Simulation summary

Task: estimate the r2SCAN result for IrAsS (space group Pmn21).
Answer: bulk elastic modulus 173 GPa

Task: estimate the PBEsol result for CaY4Sb4Te (space group I4/mmm, tetragonal).
Answer: E_form -1.28 eV per atom

Task: estimate the r2SCAN+rVV10 result for the (312) facet of magnesium cadmium sulfide (Mg4CdS5) (space group I-4, tetragonal).
Answer: surface energy γ 0.74 J/m^2

Q: What does r2SCAN give for the (0001) facet of holmium sulfide (Ho2S3) (space group R-3c, rhombohedral)?
A: The surface energy γ is 0.44 J/m^2.

Task: estimate the r2SCAN result for the V-Tc-Fe compound V2TcFe (space group Fm-3m, cubic).
Answer: density 8.12 g/cm³, decomposition energy ΔEd (compound minus competing phases) 93 meV per atom, cohesive energy Ec 5.29 eV per atom and density of states at the Fermi level 0.84 per eV per atom

Task: estimate the r2SCAN result for aluminum carbide (Al6C5) (space group P-3m1, trigonal).
Answer: mean atomic volume 11.2 Å³ per atom

Task: estimate the PBEsol result for the (110) surface of Nb6O (space group Fddd).
Answer: surface energy γ 2.47 J/m^2

Task: estimate the r2SCAN result for RbBa7Sc4Nb4O24 (space group P-4m2).
Answer: bulk elastic modulus 157 GPa